{"formula": "reaction Pt(CH2CHCH2)2* → Pt(CH2CHCH2)* + CH2CHCH2* on Si-terminated PtSi(011) (axes b < a < c) precovered with 5.7 Cl per nm²", "case": "cell cross-section 1.58 nm^2", "xc": "rev-vdW-DF2", "remark": "the saddle is mainly another motion than the bond's breaking", "platinum-carbon distance in the activated complex (bond being broken) [Å]": 3.43, "modulus of the imaginary harmonic frequency of the transition structure on a rigid slab [cm⁻¹]": 63, "q_Bader(ads) at the TS [e]": -1.41, "ΔE_ZPE‡ for the forward reaction [eV]": -0.05}